When the reaction Si-O + H2 → Si-H + H-O of one molecule with one Si-O bond in amorphous Zn2SiO4 (at one 1.6 Å bond picked as typical, with the attacked Si bonded to 4 O, and the leaving O to 1 Si and 2 Zn at angles of 96° and 149° to the bond, with the molecule beside it, before it reacts) is calculated with r²SCAN+rVV10 (remark: a learned potential made the glass), the Bader charge of the attacked Si is 3.21 e, the Bader charge of the leaving O is -1.50 e, the Bader charge of the molecule's attacking H is -0.04 e and the Bader charge of the transferred H is 0.04 e.

When CH3CHI adsorbed on Ru(0001) precovered with 1.9 (Cp) per nm² (1.59 nm² cell) is calculated with r²SCAN+rVV10//rev-vdW-DF2 (remark: the same calculation in rev-vdW-DF2 missed its lab check on clean surfaces; an adsorbed state may be short-lived), the formation energy (against CH4(g), HI(g) and H2(g)) is 2.09 eV.

We ran r²SCAN+rVV10 on F-covered Au(111) at a coverage of 13.7 F atoms/nm², starting from the clean surface (A = 0.87 nm² per surface cell) (remark: a rebuilt layer, which a real surface needn't reach) and found that its mean Bader charge before the modification (lifted surface Au bonded to 4 F of the added atoms) is -0.04 e, its mean Bader charge after the modification (lifted surface Au bonded to 4 F of the added atoms) is 1.50 e, its mean length of the intact back bonds to Au before the modification (lifted surface Au bonded to 4 F of the added atoms) is 2.899 Å and its mean length of the intact back bonds to Au after the modification (lifted surface Au bonded to 4 F of the added atoms) is 3.426 Å.

We ran r²SCAN+rVV10 on the band of the antisymmetric deformation of CH3 bonded to Si (6 modes per cell) at the reacting site before the step O-SiMe3* + SiH2(NEt2)2 → O-SiH2(NEt2)* + SiMe3(NEt2) (earlier: SiMe3(NMe2) binds at O-H and loses NMe2 as HNMe2) on α-cristobalite SiO2(101) surface with 4.9 single silanol groups per nm² (A_cell = 1.6 nm²) (remark: such values missed their lab check in r2SCAN+rVV10) and found that its harmonic wavenumber (intensity-weighted mean) is 1455 cm-1 and its harmonic wavenumber with D in place of H is 1049 cm-1.

We ran LAK + Landauer transport on Ti at the Σ3 (112)[1-10] symmetric tilt grain boundary in fcc Rh (substituting for Rh, 2.83 solute atoms per nm²) (remark: the same calculation in r2SCAN missed its lab check on pure metals' clean boundaries; may not be converged) and found that its specific resistance added to the clean boundary's is 0.090 fΩ m², its specific resistance is 0.438 fΩ m², its mean electron reflection probability is 50.5 % and its Landauer conductance per area is 1.154 ×10¹⁵ S/m².

When F on O's site next to Ti on Hf's site in monoclinic HfO2 [P21/c] (on the O site with 3 Hf neighbours at a mean 2.08 Å, net spin 0 μB at charge +1 and 1 μB at charge 0, in a metastable form at charge 0) is calculated with HISS (remark: the host also self-traps holes; such values missed their lab check), the vertical emission energy if radiative (hole capture at charge 0) is 2.32 eV and the vertical photoionization energy (hole release from charge +1) is 4.73 eV.

We ran LC-ωPBE-D3(BJ)/SMD//B3LYP-D4 on the aqueous cleavage of the Si-C bond of Si(OH)F2-CH2SiH3 (a cluster model of SiC or SiCO) by water (helped by ethylenediamine) (1 M etchant, 3 more waters treated explicitly, associative channel, distinct from the lowest-lying path found) (remark: this method missed its lab check) and found that its Gibbs energy barrier at 25 °C (largest rise from the reactants or any minimum reached first) is 136.6 kJ/mol.

We ran PBEsol on Cu on the Al site at the coincidence interface between NiAl(110) and Si-terminated 3C-SiC(111) (1 solute per 1.16 nm², 10:14 surface unit cell match, twist angle 10.9°, SiC strain 1.4% and -0.6%) (remark: not checked against measurements; an idealized interface, with no sites tried inside the SiC) and found that its segregation energy from a substitutional site in bulk NiAl (negative if bound) (most stable site) is -0.26 eV.

We ran transition-state theory on r²SCAN+rVV10 on one N2 molecule in Sc2O3 glass (at one cell's bottleneck, in a ring of 4 Sc and 4 O atoms, centred 1.25 Å from the nearest atom of the undisturbed glass, closest contact N to O 2.25 Å) (remark: not checked against measurements; a learned potential made the glass; bonds of the glass change; for the intact gas, which may also react with the glass; one of the path's saddles is unconfirmed, so the barrier may be too low; a lower path may be missing; uncertain by an order of magnitude or more; a real film may be far more permeable) and found that its log10 of the permeability in mol/(m s Pa) (that cell's, dilute gas, 25 °C) is -81.9, its log10 of the permeability in mol/(m s Pa) (that cell's, dilute gas, 200 °C) is -57.4 and its log10 of the permeability in mol/(m s Pa) (that cell's, dilute gas, 400 °C) is -44.9.

When LiRh3 [Imm2] is calculated with r2SCAN (remark: not checked against measurements), the Fermi surface area summed over both spins is 46.9 Å⁻², the mean Fermi velocity is 5.81 ×10⁵ m/s and the density of states at the Fermi level is 0.801 states/(eV atom).

We ran r2SCAN on an O atom (bonded to 1 Ga and 3 Zn at 1.89 to 2.33 Å) in a-GaZnO (Ga:Zn = 2:1) (pristine structure from quench run 7) (remark: such values missed their lab check; a learned potential made the glass) and found that its quadrupole coupling C_Q of ¹⁷O is 3.68 MHz and its field-gradient asymmetry η is 0.34.

When an ordered alloy with B on 1 of 4 Al sites in AlN [P63mc] (wurtzite structure, neutral Al3BN4 cell of symmetry Cm, B fills whole (0001) planes, in tension along [0001], other stresses relaxed) is calculated with r2SCAN (remark: not checked against measurements; the cell distorts with no load, and only one orientation of that was followed; B has broken a bond, so the cell is no longer wurtzite; earlier instabilities weren't tested), the ideal tensile strength (first peak of the true stress) is 54.4 GPa, the engineering tensile strain at the peak stress is 17.5 % and the change in the ideal tensile strength from the pure host's is 27.3 %.

We ran r²SCAN-D4/SMD//B3LYP-D4 on aqueous Ga-As scission with HF2⁻ as the etching species (Ga(OH)2(H2O)-AsH2 cluster for GaAs) (3 extra explicit H2O, [etchant] = 1 M, incoming ligand coordinates to the metal first) (remark: this method missed its lab check; includes the metal's uptake of water; the metal may hold too few waters) and found that its Gibbs energy of the second intermediate relative to the separated reactants (with the bond whole and a new group other than water on the metal, 25 °C) is 4.6 kJ/mol.

When Li solute in tungsten [Pm-3n, no. 223] is calculated with r2SCAN (remark: this method missed its lab check on differences between solutes), the equilibrium activation energy of diffusion by vacancies, from its most stable site is 6.22 eV.

When the Mn-H pair (Mn on Ir's site and interstitial H) in Ir [Fm-3m] (108-site supercell, 1.98 Å apart, sharing 4 host neighbours, H beside 5 Ir) is calculated with PBEsol on rescaled r²SCAN geometries (remark: not checked against measurements), the binding energy (positive if they attract) is 0.162 eV.

When the cleavage of the Ge–Ge bond in the Ge cluster model Ge(GeH3)(OH)F-GeH3 by aqueous HF2⁻ (3 additional explicit water molecules, 1 M etchant, associative mechanism) is calculated with LC-ωPBE-D3(BJ)/SMD//B3LYP-D4 (remark: this method missed its lab check; the vibrations don't confirm a saddle), the Gibbs energy of the first transition state relative to the separated reactants (Ge-F forms and 2 H transfers, 25 °C) is 37.8 kJ/mol.

When an O atom (bonded to 1 In and 2 Zn at 1.92 to 2.07 Å) in a-InZnO (In:Zn = 1:2) (pristine structure from quench run 3) is calculated with r2SCAN (remark: such values missed their lab check; a learned potential made the glass), the quadrupole coupling C_Q of ¹⁷O is 4.45 MHz and the field-gradient asymmetry η is 0.20.

We ran HSE06 on the O_N–V_N complex in β-silicon nitride (3-fold Si-coordinated N site (mean distance 1.73 Å) and 3-fold Si-coordinated N site (mean distance 1.74 Å), total magnetic moment 0 μB for q = 0 and 1 μB for q = -1, metastable configuration for q = 0) (remark: such barriers missed their lab check, and real ones can be far lower) and found that its Marcus capture barrier (electron capture at charge 0) is 0.40 eV, its classical capture barrier from the configuration-coordinate curves (hole capture at charge -1) is 2.28 eV and its Marcus capture barrier (hole capture at charge -1) is 1.06 eV.

When Mn_Ga in wurtzite gallium(III) nitride [P6_3mc, no. 186] (charge +1, spin 3/2, about Cs symmetry, nucleus: Ga with 4 N at 1.93 to 2.00 Å, 3.16 Å from the atom with the most spin, mean of 2 alike) is calculated with DD-PBE0 on HSE06 geometries, the quadrupole coupling eQVzz/h of ⁶⁹Ga is 16.1 MHz and the net spin on the atom (in its Voronoi cell) is 0.005 electrons.

We ran HSE06 on r²SCAN geometries on a Ga atom (bonded to 5 O; 3.16 Å from the defect) at interstitial H (charge -1; as a hydroxyl; nearest metals Ga at 2.4 Å, In at 2.7 Å, Ga at 2.8 Å, Ga at 3.1 Å and Ga at 3.2 Å) in amorphous In-Ga oxide (In:Ga = 1:2) (remark: such values missed their lab check; a learned potential made the glass; metals trap two of the electrons, and in HSE06 such forms are almost never as stable as charge +1; includes a lasting rearrangement of the glass) and found that its quadrupole coupling C_Q of ⁷¹Ga is -33.0 MHz.

We ran PBEsol on rock salt AlN with Mg on 25% of the cation sites and W on 8.33% of the cation sites (stress-free, one quasi-random Al32Mg12W4N48 cell) (remark: the same calculation in r2SCAN+rVV10 missed its lab check) and found that its energy relative to the wurtzite phase is -3.1 meV per formula unit.

When V_O + H near the interface of m-HfO2(001) on amorphous SiO2 (0.6 Å into the a-SiO2 from interface 1) is calculated with HISS (remark: one site in one model; a metastable level in HSE06; the passivant doesn't stay bonded at the defect; the same calculation in HSE06 missed its lab check), the transition level above valence band of monoclinic HfO2 (+2/+1) is 2.23 eV.

When the aqueous cleavage of the Si-Ge bond of SiF3-Ge(SiH3)3 (a cluster model of SiGe) by OH⁻ (3 further explicit waters, etchant at 1 mol/L, an alternative to the lowest path found, associative path) is calculated with r²SCAN-D4/SMD//B3LYP-D4 (remark: this method missed its lab check; rough, as a constrained structure stands in for a saddle; ωB97M-V's barriers for Ge and SiGe are far above those from measured etch rates), the Gibbs energy barrier at 25 °C (largest rise from the reactants or any minimum reached first) is 37.8 kJ/mol.

When one N2 molecule in Hf2Si2O5N2 glass (at one cell's bottleneck, in a ring of 3 Hf, 1 Si, 3 N and 1 O atoms, centred 2.15 Å from the nearest atom of the undisturbed glass, closest contact N to N 2.34 Å, at the transition state) is calculated with r²SCAN+rVV10 (remark: a learned potential made the glass; for the intact gas, which may also react with the glass; the gas is partly an ion, which semilocal DFT favours), the Bader charge of the molecule is -0.30 e, the bond length in the molecule is 1.143 Å, the largest displacement of an atom of the glass is 0.35 Å and the strain energy of the glass is 0.75 eV.